DFT results

PBE0+D3(BJ) gives Hf2N2O (C2/m, no. 12) a theoretical energy gap of 3.82 eV.